Computed values

Calculations on the sulfur-nitrogen pair (S_C–Nᵢ) in 4H-SiC (on the hexagonal site of C, net spin 1 μB at charge 0 and 0 μB at charge -1, in a metastable form at charge 0) with DD-r²SCAN (remark: one charge is never the lowest (negative U)) yield a mass-weighted structural difference ΔQ = (Σ mi ΔR_i²)^½ between charge states 0 and -1 of 1.16 amu^½ Å and a largest atomic displacement between the 0 and -1 charge states of 0.09 Å.